{"compound": "monoclinic Ba₂Zn₃CdO₆", "space_group": "C2, #5", "method": "WC", "energy of mixing from BaZn2O3 and BaCd2O3 in the Immm structure [meV/atom]": 17.98}
{"compound": "Ba2ZnCd3O6", "space_group": "C2", "method": "DFT (r2SCAN)", "remark": "doubtful: the cell and its end members may not have kept one structure", "energy of mixing from BaZn2O3 and BaCd2O3 in the Immm structure [meV/atom]": 15.54}